Q: What does DFT-r2SCAN give for Mg3Pd6Cu (space group P21/m)?
A: The product of resistivity and electron mean free path along the least favourable axis is 28.8 ×10⁻¹⁶ Ω m².